- RuTa [Cmmm, orthorhombic], (100) facet, 12.2 Å film: DFT-HSE06 calculated E$_g$ 0.0 eV